First-principles data

compound & space group & system & theory & result \\
\hline
Ti2Hg4Te3S & P-3m1, no. 164 & - & r²SCAN & E_form -0.6 eV atom⁻¹ \\
MnCoNi3Pt4 & Cm & (201) surface & r²SCAN & γ_surf 1.7 J/m² \\
VMo2Si & P42/mmc & - & vdW-DF-cx & calculated E_gap 0.0 eV \\
Pd2LaSrAs2O2 & P4mm, no. 99 & - & r²SCAN & E_form -1.8 eV atom⁻¹ \\